Simulation summary

Q: What does r2SCAN+rVV10 give for Sc4C2Ge (R3m) (remark: doubtful: it includes the strain energy of another functional's geometry)?
A: The enthalpy of formation is -0.3 eV per atom.

Task: estimate the PBE+D3(BJ) result for Mo₂S₃Se (#164).
Answer: enthalpy of formation -0.9 eV per atom

Q: What does PBEsol give for O₄SnZn₃ (#156)?
A: The enthalpy of formation is -1.3 eV per atom.

Task: estimate the revTPSS result for O₈TiVW₂ (#8) (remark: doubtful: it includes the strain energy of another functional's geometry).
Answer: enthalpy of formation -2.1 eV per atom

Task: estimate the PBEsol result for SeTe (#186).
Answer: enthalpy of formation 0.4 eV per atom

Q: What does r²SCAN give for O₆Pb₂TiZr (#123)?
A: The enthalpy of formation is -2.6 eV per atom.

Q: What does PBEsol give for B-β CsI₃Sn (remark: doubtful: it includes the strain energy of another functional's geometry)?
A: The enthalpy of formation is -1.1 eV per atom.

Task: estimate the SevenNet-l3i5 (machine-learned potential) result for Mg2HfGeO6 (R3).
Answer: enthalpy of formation -2.6 eV per atom

Q: What does PET-OMat-S (machine-learned potential) give for AuCl₄Na₃ (#139)?
A: The enthalpy of formation is -1.5 eV per atom.

Q: What does MACE-MPA-0 (machine-learned potential) give for LuNbO₈TaY (#3)?
A: The enthalpy of formation is -3.4 eV per atom.

Task: estimate the SevenNet-l3i5 (machine-learned potential) result for Ge5Si3 (P3m1).
Answer: enthalpy of formation 0.0 eV per atom

Task: estimate the PBE result for Ga₂LaO₆Y (#123).
Answer: enthalpy of formation -2.5 eV per atom

Task: estimate the PBE result for LiYZr2O6 (Amm2).
Answer: enthalpy of formation -3.1 eV per atom

Task: estimate the SevenNet-l3i5 (machine-learned potential) result for CeLaS₂Ta₂ (#99).
Answer: enthalpy of formation -0.8 eV per atom

Task: estimate the PET-OMat-S (machine-learned potential) result for L12 Cu₃Pd (#221).
Answer: enthalpy of formation -0.1 eV per atom

Q: What does PET-OMat-S (machine-learned potential) give for Se₃Te₅Ti₄ (#6) (remark: doubtful: it includes the strain energy of another functional's geometry)?
A: The enthalpy of formation is -0.9 eV per atom.

Task: estimate the PBE+U result for Rb3NaNi2F8 (P-3m1).
Answer: enthalpy of formation -2.6 eV per atom

Q: What does PET-MAD-S 1.6 (machine-learned potential) give for InN₃ScY (#156)?
A: The enthalpy of formation is -1.4 eV per atom.

Task: estimate the PBEsol result for Nb₃P (#121).
Answer: enthalpy of formation -0.7 eV per atom

Task: estimate the PBE+D3(BJ) result for HfS₂Se₂Sn (#6).
Answer: enthalpy of formation -0.9 eV per atom

Task: estimate the SevenNet-l3i5+D3(BJ) (machine-learned potential) result for Sb₂Te₃ (#62).
Answer: enthalpy of formation -0.1 eV per atom
Measurements on Sb2Te3 (rhombohedral, R-3m) find a formation enthalpy of -56.5 kJ/mol (298 K).

Task: estimate the rev-vdW-DF2 result for HfSSe (#12).
Answer: enthalpy of formation -1.6 eV per atom

Task: estimate the PET-MAD-S 1.6 (machine-learned potential) result for Na2SrPbS4 (I-42m).
Answer: enthalpy of formation -1.2 eV per atom

Task: estimate the SevenNet-l3i5 (machine-learned potential) result for CRe₂SiY (#63).
Answer: enthalpy of formation -0.5 eV per atom